Calculated properties

IrSeBr (space group Pnma) | evGW0 from PBE | smallest direct gap from eigenvalue self-consistent GW0: 0.89 eV
K2PdF4 (space group P4/mmm) | evGW0 from r²SCAN | smallest direct gap from eigenvalue self-consistent GW0: 5.97 eV